DFT results

Calculations on Na at the Zn position adjacent to Cu at the Zn position in zinc oxide (charge -1, Cs symmetry, atom: the defect's Na, with 4 O as neighbours) with DFT (r2SCAN) yield an on-site force constant along the stiffest axis (all other atoms fixed) of 6.71 eV/Å², a second-largest eigenvalue of the single-atom Hessian (all other atoms frozen) of 6.49 eV/Å² and an on-site IFC (softest axis, other atoms fixed) of 6.27 eV/Å².